## isolated neutral Ne–V diatomic system, lowest electronic state found, spin-unrestricted
scalar-relativistic r2SCAN results
⟨S**2⟩ at r = 0.4 Å: 0.76
⟨S**2⟩ at r = 0.45 Å: 0.75
⟨S**2⟩ at r = 0.5 Å: 0.75
⟨S**2⟩ at r = 0.6 Å: 0.75
⟨S**2⟩ at r = 0.7 Å: 0.75
⟨S**2⟩ at r = 0.8 Å: 0.77

## isolated neutral Li–Si diatomic system, lowest electronic state found, spin-unrestricted
scalar-relativistic r2SCAN results
⟨S**2⟩ at r = 2 Å: 3.75

## isolated neutral N–Cr diatomic system, lowest electronic state found, spin-unrestricted
scalar-relativistic r2SCAN results
⟨S**2⟩ at r = 0.8 Å: 3.75
⟨S**2⟩ at r = 0.9 Å: 3.75
⟨S**2⟩ at r = 1 Å: 3.76
⟨S**2⟩ at r = 1.1 Å: 3.76
⟨S**2⟩ at r = 1.2 Å: 3.77
⟨S**2⟩ at r = 1.3 Å: 3.79

## isolated neutral Mg–Si diatomic system, lowest electronic state found, spin-unrestricted
scalar-relativistic r2SCAN results
⟨S**2⟩ at r = 2.4 Å: 2.25

## isolated neutral C–Cr diatomic system, lowest electronic state found, spin-unrestricted
scalar-relativistic r2SCAN results
⟨S**2⟩ at r = 1.4 Å: 2.33

## isolated neutral Fe–Ba diatomic system, lowest electronic state found, spin-unrestricted
scalar-relativistic r2SCAN results
⟨S**2⟩ at r = 0.3 Å: 2.01
⟨S**2⟩ at r = 0.35 Å: 2.01
⟨S**2⟩ at r = 0.4 Å: 1.00
⟨S**2⟩ at r = 0.45 Å: 2.01
⟨S**2⟩ at r = 0.5 Å: 1.03
⟨S**2⟩ at r = 0.6 Å: 2.01

## isolated neutral Zr–Rh diatomic system, lowest electronic state found, spin-unrestricted
scalar-relativistic r2SCAN results
⟨S**2⟩ at r = 0.3 Å: 3.75
⟨S**2⟩ at r = 0.35 Å: 0.78
⟨S**2⟩ at r = 0.4 Å: 1.38
⟨S**2⟩ at r = 0.45 Å: 3.77
⟨S**2⟩ at r = 0.5 Å: 3.76
⟨S**2⟩ at r = 0.6 Å: 3.76

## isolated neutral Tc–Cd diatomic system, lowest electronic state found, spin-unrestricted
scalar-relativistic r2SCAN results
⟨S**2⟩ at r = 1.4 Å: 0.82
⟨S**2⟩ at r = 1.5 Å: 0.82
⟨S**2⟩ at r = 1.6 Å: 3.87
⟨S**2⟩ at r = 1.8 Å: 3.87
⟨S**2⟩ at r = 2 Å: 3.88
⟨S**2⟩ at r = 2.2 Å: 8.82

## isolated neutral B–Ne diatomic system, lowest electronic state found, spin-unrestricted
scalar-relativistic r2SCAN results
⟨S**2⟩ at r = 0.6 Å: 0.75
⟨S**2⟩ at r = 0.7 Å: 0.75
⟨S**2⟩ at r = 0.8 Å: 0.76
⟨S**2⟩ at r = 0.9 Å: 0.76
⟨S**2⟩ at r = 1 Å: 0.76
⟨S**2⟩ at r = 1.1 Å: 0.76

## isolated neutral Sc–Rh diatomic system, lowest electronic state found, spin-unrestricted
scalar-relativistic r2SCAN results
⟨S**2⟩ at r = 0.6 Å: 2.01
⟨S**2⟩ at r = 0.7 Å: 0.00
⟨S**2⟩ at r = 0.8 Å: 0.00
⟨S**2⟩ at r = 0.9 Å: 0.00
⟨S**2⟩ at r = 1 Å: 0.00
⟨S**2⟩ at r = 1.1 Å: 0.00

## isolated neutral Cl–Pd diatomic system, lowest electronic state found, spin-unrestricted
scalar-relativistic r2SCAN results
⟨S**2⟩ at r = 0.25 Å: 0.77
⟨S**2⟩ at r = 0.3 Å: 3.76
⟨S**2⟩ at r = 0.35 Å: 0.76
⟨S**2⟩ at r = 0.4 Å: 0.75
⟨S**2⟩ at r = 0.45 Å: 0.75
⟨S**2⟩ at r = 0.5 Å: 0.75

## isolated neutral Cl–Mn diatomic system, lowest electronic state found, spin-unrestricted
scalar-relativistic r2SCAN results
⟨S**2⟩ at r = 1.8 Å: 12.01
⟨S**2⟩ at r = 2 Å: 12.01